Within r2SCAN meta-GGA, orthorhombic Y2UO6 (Immm) is found to have an E(VB) − E(VB−1) of 0.46 eV.
orthorhombic SrGaO(BO3) (Pccn) was studied in r2SCAN meta-GGA, where its E(VB) − E(VB−1) equals 0.00 eV.
Within r2SCAN meta-GGA, Ca3GaN3 (Cmcm) is found to have an E(VB) − E(VB−1) of 0.08 eV.
triclinic C10H10N4O2S2 (P-1) was studied in r2SCAN+rVV10, where its E(VB) − E(VB−1) equals 0.23 eV.
Mg2ZrSnO6 (R3) was studied in r2SCAN meta-GGA, where its E(VB) − E(VB−1) equals 0.00 eV.
Within r2SCAN+rVV10, rhombohedral caesium germanium iodide is found to have an E(VB) − E(VB−1) of 1.27 eV.
Within r2SCAN+rVV10, rhombohedral CsRb3K4Br8 (R-3m) is found to have an E(VB) − E(VB−1) of 0.00 eV.
Within r2SCAN+rVV10, monoclinic C14H10Br2N2 (P2_1/c) is found to have an E(VB) − E(VB−1) of 0.00 eV.
K3AtBr2 (P-3m1) was studied in r2SCAN+rVV10, where its E(VB) − E(VB−1) equals 0.00 eV.
Within r2SCAN meta-GGA, monoclinic potassium tetratitanate (C2/m) is found to have an E(VB) − E(VB−1) of 0.00 eV.
Within r2SCAN meta-GGA, monoclinic Cs3HoF6 (C2/m) is found to have an E(VB) − E(VB−1) of 0.00 eV.
triclinic ZnInGaTe3S (P1) was studied in r2SCAN+rVV10, where its E(VB) − E(VB−1) equals 0.02 eV.